compound, space group, system, method, result
LaLuV2O8, I-4m2, -0.5% biaxial strain in the (001) plane, r²SCAN, strain energy per atom 0.499 meV per atom; average in-plane stress (tensile positive) -1.162 GPa
CsRb2TaTe4, I-42m, -, PBEsol, volume 43.0 Å³/atom